{"compound": "wurtzite HgTe", "system": "external pressure of 0.5 GPa", "method": "DFT (r2SCAN)", "H − H(P3221) [meV per atom]": -19.25}
{"compound": "S", "space_group": "C2/m, no. 12", "system": "external pressure of 4.5 GPa", "method": "PW91", "remark": "doubtful: it includes the strain energy of another functional's geometry", "H − H(P3221) [meV per atom]": 324.0}